gaseous TiF4(AsH3)⁻, doublet, anion of: (arsine)tetrafluorotitanium by ωB97X-D3(BJ) -> Hirshfeld spin population on the arsine ligand 0.00